{"compound": "bare Ru(0001) surface", "system": "C atom (bonded to 4 C; C-C 1.52 to 1.55 Å) of intact adsorbed 2,2,6,6-tetramethyl-3,5-heptanedione (enol), surface coverage 0.63 nm⁻²", "method": "r2SCAN+rVV10", "height relative to the topmost heavy atom of the surface before adsorption [Å]": 3.2}
{"compound": "hexagonal tantalum nitride", "space_group": "P-6m2", "system": "point defect Ir_N", "method": "r²SCAN", "net Bader charge of iridium [e]": -1.27, "local magnetic moment on Ir [μ_B]": 0, "defect relaxation volume [Å^3]": 17.7, "d_min(Ir-Ta) [Å]": 2.39, "d_min(Ir-N) [Å]": 2.95}
{"compound": "Zr(CH3C(CH2)CH3)F3 adsorbed on Al-terminated D023-ZrAl3(110)", "method": "RPBE//rev-vdW-DF2", "remark": "the same calculation in rev-vdW-DF2 missed its lab check", "formation energy ΔEf with respect to solid zirconium and gaseous CH4, HF and H2 [eV]": -2.21}
{"compound": "gaseous SeF", "system": "name: selenium monofluoride", "method": "G0W0@ωB97X-D3(BJ)//ωB97X-D3(BJ)", "remark": "not checked against measurements", "EB of occupied level 7 (numbered from the HOMO, degenerate levels grouped) [eV]": 16.3, "EB of occupied level 8 (numbered from the HOMO, degenerate levels grouped) [eV]": 16.5, "EB of occupied level 9 (numbered from the HOMO, degenerate levels grouped) [eV]": 22.2, "EB of occupied level 10 (numbered from the HOMO, degenerate levels grouped) [eV]": 23.1, "EB of occupied level 11 (numbered from the HOMO, degenerate levels grouped) [eV]": 37.1}
{"compound": "orthorhombic disilicon dinitride oxide", "space_group": "Cmc2_1", "system": "point defect Mo_Si", "method": "HSE", "remark": "a further charge may be stable", "lowest stable net charge [e]": -4}
{"compound": "Mo(CH2CHCH2)4 adsorbed on CO-precovered Mo(110) with 9.1 CO per nm²", "system": "slab cell with a surface area of 1.75 nm²", "method": "rev-vdW-DF2", "remark": "this method missed its lab check on clean surfaces; includes a transfer of charge that depends on the cell, and is probably overstated; it binds differently on the clean surface", "weakening of adsorption relative to the clean surface (positive if weaker) [eV]": 1.55}
{"compound": "shorted HfO2 FeCAP (Pca21 phase, (001) orientation) with NiSi2(110) on both sides", "system": "8 cation planes thick, fluorite-type NiSi2 strained to fit the film, abrupt single-domain model, polarization counted from cubic fluorite, polarized from bottom to top, with one O moved from the film's outermost layer into the electrode at the top interface, one per 79 Å², neutral cell, planes counted from the interface that the polarization points away from", "method": "r2SCAN+rVV10", "remark": "not checked against measurements", "layer-averaged cation Bader charge (cation layer 1) [e]": 2.53, "layer-averaged cation Bader charge (cation layer 2) [e]": 2.65, "layer-averaged cation Bader charge (cation layer 3) [e]": 2.65, "layer-averaged cation Bader charge (cation layer 4) [e]": 2.65, "layer-averaged cation Bader charge (cation layer 5) [e]": 2.66, "layer-averaged cation Bader charge (cation layer 6) [e]": 2.66}
{"compound": "gas-phase dissociative ionization e⁻ + Zr(NCO)(NMe2)3 → Zr(NCO)(NMe2)2 + NMe2⁺ (rearranged) + 2 e⁻", "method": "r2SCAN-D4//ωB97X-D3(BJ)", "remark": "not checked against measurements", "0 K thermochemical limit for the reaction [eV]": 9.61}
{"compound": "polar orthorhombic HfO2 doped with 3.12% Mg (cation-site basis) with both compensating (1.56%) and uncompensated (3.12%) vacancies on the O sites", "system": "no applied stress, one SQS realization with cell contents Hf31MgO61", "method": "HSE", "remark": "not checked against measurements", "orientationally averaged static dielectric constant, clamped cell": 20.8, "one third of the trace of the optical dielectric tensor": 4.63, "clamped static relative permittivity along a (long axis)": 18.3, "static relative permittivity εr along the b axis at constant strain": 22.0, "εcc(0) at fixed strain, c being the polar axis": 22.1}
{"compound": "reaction Ni(CH2CHCH2)(Cp)* → Ni(cyclo[CCHCHCHCH])(CH2CHCH2)* + H* on Si-terminated NiSi2(111) precovered with 5.2 CH2CHCH2 per nm²", "system": "slab cell with a surface area of 1.15 nm²", "method": "rev-vdW-DF2", "remark": "this method missed its lab check on clean surfaces' barriers; the layer has a lower arrangement that the search missed; the saddle has no imaginary mode on a rigid slab; the surface itself rearranges; counts from the reactant's rearranged layer; the search may have missed a lower arrangement of the layer; a lower path may have been missed", "Ea,app (from the gas-phase reactant) [eV]": 2.08}
{"compound": "4H-silicon carbide", "system": "complex formed by a boron atom occupying a carbon lattice site and a vanadium atom occupying a silicon lattice site, lowest-energy structure taken separately for each charge", "method": "r²SCAN", "remark": "the pair may not be bound; not checked against measurements", "(-/2-) double acceptor level above the valence band [eV]": 2.58, "pressure coefficient of the energy separation from the VBM up to the (-1/-2) level [meV/GPa]": 14, "d(EC − ET)/dp, -1/-2 level [meV/GPa]": -12}
{"compound": "the aqueous cleavage of the Si-O bond of SiF3-OSiH3 (a cluster model of SiO2) by water", "system": "4 further explicit waters, in pure water, associative path", "method": "ωB97M-V/SMD//B3LYP-D4", "remark": "this method missed its lab check; the change with temperature is unreliable", "ΔG‡(80 °C, largest rise from reactants or any earlier minimum) [kJ mol⁻¹]": 41.8, "log10 of the Eyring rate constant per bond (s⁻¹) in pure water at 80 °C": 6.7, "ΔG‡(160 °C, largest rise from reactants or any earlier minimum) [kJ mol⁻¹]": 55.5, "log10 of the Eyring rate constant per bond (s⁻¹) in pure water at 160 °C": 6.3}
{"compound": "Li interstitial in a-Ti38B25N37", "system": "geometry-optimized from the largest cavities, site average", "method": "RPBE on r2SCAN geometries", "remark": "the same calculation in r2SCAN missed its lab check; a learned potential made the glass; other atoms move most in some hops; single hops understate the barrier to diffusion", "migration barrier of the lowest-energy single hop, relative to its starting site [eV]": 1.10, "saddle-point energy of the lowest-barrier hop relative to bulk Li [eV]": 0.41}
{"compound": "the reaction SiH2Cl* → SiHCl* + H* on Sc/Si-terminated ScSi(010) (axes c < a < b)", "method": "harmonic transition-state theory on optB88-vdW//rev-vdW-DF2", "remark": "the same calculation in rev-vdW-DF2 missed its lab check on barriers; the barrier may be far too high, as the top wasn't joined to the reactant; no saddle, as the path falls straight to the products", "base-10 logarithm of the forward reaction rate constant in s⁻¹ at 200 °C": 7.2, "base-10 logarithm of the forward reaction rate constant in s⁻¹ at 300 °C": 8.1, "base-10 logarithm of the forward reaction rate constant in s⁻¹ at 400 °C": 8.7}
{"compound": "silicon vacancy close to the Si(001)/Al2O3 interface", "system": "3.0 Å into the Si from interface 2, the lower (001) face of Si against Al2O3, at a site bonded to 4 Si, Fermi level at the VBM of Si, against Si", "method": "HISS", "remark": "one site in one model; not converged with the cell's size; not checked against measurements", "defect formation energy in charge state -3 [eV]": 8.43}
{"compound": "CCCHO adsorbed on Rh(100)", "method": "rev-vdW-DF2", "shortest C-Rh distance (adsorbate C, surface Rh) [Å]": 2.00, "shortest O-Rh distance (adsorbate O, surface Rh) [Å]": 2.13, "maximum C-C bond length within the adsorbate [Å]": 1.43, "C-H bond length of the adsorbed species [Å]": 1.10, "C-O bond length of the adsorbed species [Å]": 1.35}
{"compound": "amorphous ternary oxide containing indium and gallium in a mole ratio of 2 to 1", "system": "O atom (neighbours Ga at 1.85 Å (which has 4 O), In at 2.08 Å (5 O), In at 2.31 Å (5 O); 2.19 Å from the defect) at an O vacancy (charge +2; the missing O was bonded to 2 In and 2 Ga; nearest metals In at 2.1 Å, Ga at 2.2 Å, In at 2.2 Å, Ga at 2.5 Å and Ga at 3.7 Å)", "method": "HSE06 ΔSCF on r2SCAN geometries", "remark": "not checked against measurements; a learned potential made the glass; without the cell's charged background, about 0.2 eV higher per unit of positive charge", "O 1s XPS binding energy shift vs. the mean over O atoms in the defect-free film [eV]": 0.52}
{"compound": "free-standing single layer of 1T-SnS2 with one adsorbed cobalt atom", "method": "HSE", "remark": "the adatom has sunk in, nearly as a split interstitial; a hybrid suits the metal reservoir poorly; not checked against measurements", "neutral defect formation energy (hcp cobalt reference) [eV]": 0.26}
{"compound": "amorphous ternary oxide containing indium and zinc in a mole ratio of 1 to 5", "system": "Zn atom (bonded to 4 O; 2.53 Å from the defect) at an O vacancy (charge +2; the missing O was bonded to 1 In and 3 Zn; nearest metals Zn at 1.7 Å, Zn at 1.9 Å, Zn at 2.5 Å, In at 2.7 Å and Zn at 3.3 Å)", "method": "r²SCAN", "remark": "not checked against measurements; a learned potential made the glass; includes a lasting rearrangement of the glass; without the cell's charged background, about 0.2 eV higher per unit of positive charge; with the core hole its sign may differ", "initial-state ΔBE(Zn 1s) vs. the Zn mean in the defect-free film [eV]": -0.03, "initial-state contribution to the Zn 1s binding energy shift, referenced to the same atom with no defect present [eV]": -0.09}
{"compound": "reaction between adsorbed Al(CH3CH(CH2)CH3)2 and adsorbed Ti(CH3)Cl3 yielding Al(CH3CH(CH2)CH3)2Cl and Ti(CH3)Cl2 adsorbates on aluminum-terminated Al3Ti(110)", "method": "RPBE//rev-vdW-DF2", "remark": "only an estimate, as no saddle converged", "energy barrier measured from the isolated adsorbed reactants [eV]": 0.73}
{"compound": "amorphous mixed oxide of indium, gallium and zinc in the atomic proportions 3:1:1", "system": "In atom (bonded to 5 O; 2.89 Å from the defect) at an O vacancy holding one H (charge +1; as H on metal; the missing O was bonded to 3 In and 1 Zn; nearest metals In at 2.1 Å, In at 2.2 Å, Zn at 2.2 Å, In at 2.4 Å and Ga at 2.9 Å)", "method": "r²SCAN", "remark": "not checked against measurements; a learned potential made the glass; without the cell's charged background, about 0.2 eV higher per unit of positive charge; with the core hole its sign may differ", "initial-state ΔBE(In 1s) vs. the In mean in the defect-free film [eV]": 0.00, "initial-state contribution to the In 1s binding energy shift, referenced to the same atom with no defect present [eV]": 0.07}
{"compound": "otherwise clean InAs(110) surface", "system": "reaction CH3* → CH2* + H* (decomposition of an adsorbed fragment; the group's H moves to a surface As atom that is bonded to its site, and its C atom bonds to a surface In atom that is two bonds from its site) at two bonded surface atoms (In-CH3 and As-H), in-plane supercell area 1.57 nm²", "method": "transition-state theory on HSE06-D3(BJ)//r2SCAN+rVV10", "remark": "r2SCAN+rVV10 missed its lab check on barriers", "common logarithm of the reaction rate constant over the barrier (s⁻¹) at T = 400 °C": -11.9, "common logarithm of the reaction rate constant over the barrier (s⁻¹) at T = 550 °C": -7.4, "common logarithm of the reaction rate constant over the barrier (s⁻¹) at T = 700 °C": -4.2}
{"compound": "gaseous tBuBr", "system": "name: tert-butyl bromide", "method": "binary-encounter-Bethe (BEB) theory on G0W0 levels//ωB97X-D3(BJ)", "remark": "not checked against measurements", "incident electron energy at maximum ionization cross section [eV]": 69}
{"compound": "monoclinic ZrO2", "space_group": "P21/c", "system": "Mo on Zr's site, charge +1, spin 1/2, about C1 symmetry, nucleus: O with 1 Mo at 2.09 Å and 3 Zr at 2.19 to 2.34 Å, 2.09 Å from the atom with the most spin", "method": "DD-PBE0 on HSE06 geometries", "¹⁷O A_iso [MHz]": 0.11, "anisotropic ¹⁷O hyperfine coupling constant b (A∥ = a + 2b) [MHz]": -5.62, "nuclear quadrupole coupling constant of ¹⁷O [MHz]": -2.93, "spin density integrated over the atom's Voronoi cell [electrons]": 0.032}
{"compound": "B diffusion along the coincidence interface of Rh(111) with N-terminated TiN(111)", "system": "matched at 16:13 surface cells, rotated by 13.9°, TiN strained by -0.4% and -0.4%", "method": "RPBE", "remark": "the same calculation in r2SCAN missed its lab check; an idealized interface", "barrier to interstitial diffusion of B along [-101] [eV]": 1.12, "barrier to interstitial diffusion of B along [1-21] [eV]": 1.12}
{"compound": "H3PO4-mediated Si–N bond cleavage in the SiF3-N(SiH3)2 cluster model of SiN_x in water", "system": "no further explicit waters, etchant at 1 mol/L, associative path", "method": "ωB97M-V/C-PCM//B3LYP-D4", "remark": "this method missed its lab check", "complexation free energy at 25 °C (reactant complex minus separated reactants) [kJ mol⁻¹]": 35.8, "ΔG of TS1 for Si-O bond formation at 25 °C with respect to the separate reactants [kJ mol⁻¹]": 33.5, "free-energy difference at 25 °C (first intermediate, an adduct, minus separated reactants) [kJ mol⁻¹]": 25.5, "relative free energy of the second transition structure (H transfer) at 25 °C, with the sum of the isolated reactants set to zero [kJ mol⁻¹]": 44.0, "free energy of intermediate 2 (an adduct) with respect to the isolated reactants at 25 °C [kJ mol⁻¹]": 17.2, "ΔG(separated reactants → Si-N cleavage TS3) at 25 °C [kJ mol⁻¹]": 29.9}
{"compound": "adsorbate-free β-Si3N4(0001)", "system": "N atom (bonded to 2 C and Ta, and to Si of the surface; N-C 1.49 to 1.50 Å, N-Ta 2.38 Å, N-surface Si 1.85 Å) of intact adsorbed Ta(NMe2)5, surface coverage 0.67 nm⁻²", "method": "r2SCAN ΔSCF on r2SCAN+rVV10 geometries", "remark": "its lab check passed, but had no case like this; the surface is metastable, as it has a lower form; at best metastable, as a reacted form is lower", "binding energy Eb of the nitrogen 1s level with respect to the vacuum level of the surface without adsorbates (calibrated to one measured line) [eV]": 404.89, "N 1s binding energy shift relative to the substrate peak [eV]": 2.26, "initial-state N 1s chemical shift referenced to the substrate signal [eV]": 2.31, "core-hole screening contribution to the N 1s BE shift relative to the substrate signal [eV]": -0.05}
{"compound": "an extra O atom in amorphous Ru80P20", "system": "in one cell, at the highest saddle of the easiest endless path, with nearby atoms Ru 1.99, Ru 2.02, Ru 2.03, Ru 2.20, Ru 2.32 Å away, without zero-point energy", "method": "r²SCAN", "remark": "not checked against measurements; for H in metallic glasses such barriers are mostly above the measured ones; a learned potential made the glass", "permeation activation energy EP per atom relative to O2 gas in its triplet state [eV]": 0.75, "diffusion activation energy [eV]": 1.31}
{"compound": "regular Si-Si bond with added H and OH near the interface of Si4O5N2 on Si(001)", "system": "1.0 Å on the silicon side of interface no. 1", "method": "r²SCAN", "remark": "one site in one model; this method missed its lab check", "d(O-H), q = 0 [Å]": 0.973, "harmonic ν(O-H) at charge state 0 [1/cm]": 3580, "anharmonic O-H stretch LVM frequency, charge state 0 [1/cm]": 3349, "harmonic O–²H stretching frequency, charge state 0 [1/cm]": 2606, "anharmonic O-D LVM wavenumber, q = 0 [1/cm]": 2484}
{"compound": "gas-phase dissociation V(SMe)4 → V(SMe)3 + SMe", "method": "r2SCAN-D4//ωB97X-D3(BJ)", "remark": "not checked against measurements", "bond dissociation energy (BDE) at 0 K [eV]": 2.90}
{"compound": "wurtzite gallium nitride", "space_group": "P6_3mc", "system": "Mg_Ga–Mn_Ga center, charge 0, spin 3/2, about Cs symmetry, nucleus: Ga with 4 N at 1.90 to 2.01 Å, 3.23 Å from the atom with the most spin, mean of 2 alike", "method": "HSE", "remark": "the isotropic part lacks core polarization", "⁶⁹Ga principal hyperfine coupling constant (smallest in magnitude) [MHz]": 24.0, "middle principal value of A(⁶⁹Ga) by magnitude [MHz]": 24.4, "largest-magnitude principal value of the ⁶⁹Ga hyperfine tensor [MHz]": 28.7}
{"compound": "AlN(0001), with three F for every four top Al atoms", "system": "P atom (bonded to 3 H, and to Al of the surface) of intact adsorbed PH3, coverage 1.00 per nm²", "method": "r2SCAN ΔSCF on r2SCAN+rVV10 geometries", "remark": "not checked against measurements; the slab has an unscreened polarization field; a bond of the surface opens", "P 2p3/2 CLS relative to P coordinated to 3 H in an isolated PH3 molecule [eV]": 0.19, "initial-state P 2p3/2 chemical shift referenced to P bonded to 3 H atoms in the free PH3 molecule [eV]": 1.83, "final-state contribution to the P 2p3/2 core-level shift relative to P bonded to 3 H in gas-phase PH3 [eV]": -1.64}